First-principles data

Compound & Space group & Method & Electronic dielectric constant & Minimum optical phonon frequency at q = 0 [cm-1] & Wavenumber of the highest vibrational mode at the Brillouin zone center with TO–LO splitting [cm-1] \\
\hline
Ba2HfN5Re & Pnma & DFT (r2SCAN) & 6.90 & 16 & 1004 \\
tricalcium dinitride & R32 & DFT (r2SCAN) & 6.25 & 153 & 500 \\